Computed values

MnSnSe4 (C2/m), neutral Sn vacancy, 36-atom cell, from the pure elements; rVV10; E_form 2.67 eV
InGa₅AlSb₇ (#8), neutral gallium-site vacancy (VGa) (site 5 of 5), 28-atom cell, from the pure elements; MACE-MPA-0 (machine-learned potential); E_form 1.55 eV
In₄P₂AsSb (#6), neutral antimony-on-indium antisite (SbIn) (site 7 of 8), 32-atom cell, from the pure elements; AM05 (remark: doubtful: it includes the strain energy of another functional's geometry); E_form 1.72 eV
La5As4Bi (I4/mmm), neutral La vacancy (next to 5 As and 1 Bi), 30-atom cell, from the pure elements; DFT (PBEsol); E_form 5.18 eV
MgHfNi₂Bi₂ (#43), neutral hafnium-site vacancy (VHf), 24-atom cell, from the pure elements; TM (remark: doubtful: it includes the strain energy of another functional's geometry); E_form 2.48 eV
Hf2AlSi2 (Immm), neutral Al vacancy, 30-atom cell, from the pure elements; optB88-vdW (remark: doubtful: it includes the strain energy of another functional's geometry); E_form 0.29 eV
HfZrCGe (#187), neutral zirconium-site vacancy (VZr), 32-atom cell, from the pure elements; DFT-LDA (remark: doubtful: it includes the strain energy of another functional's geometry); E_form 5.11 eV
BaAu₃Si (#12), neutral barium-on-gold antisite (BaAu) (8-fold site), 30-atom cell, from the pure elements; rev-vdW-DF2 (remark: doubtful: it includes the strain energy of another functional's geometry); E_form 1.18 eV
CsLiCd₃O₄ (#8), neutral cadmium-site vacancy (VCd) (site 1 of 3), 27-atom cell, from the pure elements; DFT-LDA (remark: doubtful: it includes the strain energy of another functional's geometry); E_form 5.20 eV
BaAlGeF (P4/nmm), neutral Ba interstitial, 32-atom cell, from the pure elements; SevenNet-0 (machine-learned potential); E_form 2.56 eV
ScVO3 (Pnma), neutral V vacancy, 40-atom cell, from the pure elements; r²SCAN+rVV10 (remark: doubtful: it includes the strain energy of another functional's geometry); E_form 3.49 eV
GaAl5P6 (R3), neutral Al vacancy (site 2 of 3), 48-atom cell, from the pure elements; WC (remark: doubtful: it includes the strain energy of another functional's geometry); E_form 5.19 eV
Pd6S (P-31c), neutral Pd interstitial, 42-atom cell, Pd-rich; DFT (r2SCAN); E_form 2.83 eV
Ca₂TeO₅ (#15), neutral tellurium-on-calcium antisite (TeCa), 32-atom cell, from the pure elements; BEEF-vdW (remark: doubtful: it includes the strain energy of another functional's geometry); E_form 6.59 eV
Ca₅Mg (#123), neutral calcium-site vacancy (VCa) (site 3 of 3), 24-atom cell, Ca-rich; DFT (r2SCAN); E_form 1.26 eV
BaNi₂Ga₂ (#139), neutral interstitial boron atom (Bᵢ), 25-atom cell, from the pure elements; DFT (PBEsol); E_form 0.05 eV
VPdS₂ (#187), neutral vanadium-site vacancy (v_V), 36-atom cell, from the pure elements; PET-OMAD-S (machine-learned potential); E_form 4.84 eV
TaPdCu₄ (#216), neutral palladium-site vacancy (VPd), 24-atom cell, from the pure elements; r²SCAN+SOC; E_form 3.30 eV
HfZr₂CrN₄ (#119), neutral zirconium-on-hafnium antisite (ZrHf), 32-atom cell, from the pure elements; PET-OMat-S (machine-learned potential); E_form 0.09 eV
CrMnNi₆ (#123), neutral nickel-site vacancy (VNi) (next to 4 Mn and 8 Ni), 32-atom cell, from the pure elements; DFT (r2SCAN); E_form 1.89 eV
Cd₃InAlO₆ (#160), neutral cadmium-site vacancy (VCd) (site 3 of 3), 33-atom cell, from the pure elements; DFT (r2SCAN); E_form 5.62 eV
Sc₄IrPt₂Zn (#166), neutral platinum-on-iridium antisite (PtIr), 32-atom cell, from the pure elements; hybrid DFT (HSE06) (remark: doubtful: it includes the strain energy of another functional's geometry); E_form -0.36 eV
Mg₂Ga₃AlO₈ (#160), neutral oxygen-site vacancy (VO) (next to 1 Al and 3 Ga), 28-atom cell, from the pure elements; DFT-LDA (remark: doubtful: it includes the strain energy of another functional's geometry); E_form 6.19 eV
CaNi4Al8 (C2/m), neutral Al vacancy (14-fold site), 26-atom cell, from the pure elements; r²SCAN-L (remark: doubtful: it includes the strain energy of another functional's geometry); E_form 1.77 eV
V₆PtAl (#200), neutral interstitial carbon atom (Cᵢ), 32-atom cell, from the pure elements; DFT (r2SCAN); E_form 1.05 eV
Sc₂Mn₃Fe (#194), neutral manganese-on-iron antisite (MnFe), 36-atom cell, from the pure elements; hybrid DFT (HSE06) (remark: doubtful: it includes the strain energy of another functional's geometry); E_form 1.12 eV
Ba₅GaSi₂ (#140), neutral barium-site vacancy (VBa) (13-fold site), 32-atom cell, from the pure elements; DFT (PBEsol); E_form 1.43 eV
BaIr₂ (#212), neutral interstitial oxygen atom (Oᵢ), 24-atom cell, Ir-rich; hybrid DFT (HSE06) (remark: doubtful: it includes the strain energy of another functional's geometry); E_form -1.48 eV
YScPt4Al2 (P-6m2), neutral Al-on-Y antisite, 32-atom cell, from the pure elements; DFT (r2SCAN); E_form 1.83 eV
RhCo3 (P63/mmc), neutral C interstitial, 24-atom cell, Co-rich; BEEF-vdW (remark: doubtful: it includes the strain energy of another functional's geometry); E_form 1.21 eV
Ga₅NP₂As₂ (#44), neutral gallium-site vacancy (VGa) (next to 1 As and 3 P), 30-atom cell, from the pure elements; DFT (r2SCAN); E_form 3.50 eV
ZnInNO (#29), neutral indium-on-zinc antisite (InZn), 32-atom cell, from the pure elements; r²SCAN+D3(BJ); E_form 0.67 eV